{"compound": "Sr₄PtTi₃O₁₂", "space_group": "P4/m", "method": "r2SCAN", "average volume per atom [Å³ per atom]": 12.0}
{"compound": "NbPd₅Al", "space_group": "P4/mmm", "method": "r2SCAN", "worst-axis ρ_0λ [×10⁻¹⁶ Ω m²]": 128, "spin polarization P of the electric current [%]": 16}
{"compound": "Rb₂CdU₂Te₆", "space_group": "C2/m", "method": "r²SCAN+rVV10", "DOS effective mass m_d* of the conduction band [m_0]": 4.2, "N_c at 300 K [cm^-3]": 2.1e+20, "energy separation to the next conduction band of the same spin [eV]": 0.00, "effective mass of holes [m_0]": 7.1, "density of states effective mass of holes [m_0]": 8.2, "effective DOS N_v (T = 300 K) [cm^-3]": 5.9e+20}
{"compound": "Sr₄ZnTi₃O₁₂", "space_group": "Im-3m", "method": "r2SCAN", "reflectivity at 450 nm [%]": 12, "reflectivity at 550 nm [%]": 7, "reflectivity at 633 nm [%]": 3, "reflectivity at 650 nm [%]": 2}